First-principles data

In$_{3}$GaS$_{4}$Te$_{2}$ (space group P1) by PET-OMat-S (machine-learned potential) -> enthalpy of formation -0.48 eV per atom
Lu$_{3}$C$_{2}$ (space group P$\bar{3}$m1) by rev-vdW-DF2 -> enthalpy of formation -0.43 eV per atom
MgHgZn$_{2}$S$_{4}$ (space group R3m) by r²SCAN-L (remark: doubtful: it includes the strain energy of another functional's geometry) -> enthalpy of formation -0.88 eV per atom
TaW2VP4 (space group P-6m2) by mBEEF -> enthalpy of formation -0.58 eV per atom
HgMg3S2Te2 (space group R3m) by vdW-DF3-opt2 -> enthalpy of formation -0.94 eV per atom
Sr$_{2}$PdPtP$_{2}$ (space group Pc) by r²SCAN+D3(BJ)-ATM -> enthalpy of formation -1.19 eV per atom
Ti3Ni2Ag3 (space group P-62m) by HSE06 -> enthalpy of formation -0.09 eV per atom
In$_{2}$STe$_{2}$ (space group I4$_{1}$md) by MACE-MPA-0+D3(BJ) (machine-learned potential) -> enthalpy of formation -0.27 eV per atom
Pb$_{2}$SnS$_{2}$Te (space group P$\bar{3}$m1) by PET-OMAD-S (machine-learned potential) -> enthalpy of formation -0.44 eV per atom
Li$_{2}$InGaSe$_{4}$ (space group I$\bar{4}$) by SCAN+rVV10 -> enthalpy of formation -1.00 eV per atom
wolframite-type ScNbO4 (space group P2/c) by LAK (remark: doubtful: it includes the strain energy of another functional's geometry) -> enthalpy of formation -3.35 eV per atom
KLi$_{2}$Bi (space group Pmmn) by PBEsol+D3 -> enthalpy of formation -0.53 eV per atom